Calculations on RbVCrO6 (Imma) with LDA yield an energy of formation of -2.24 eV per atom. With MACE-MPA-0 (machine-learned potential), we obtain for BaRh2Ge2 (I4/mmm) an energy of formation of -0.76 eV per atom.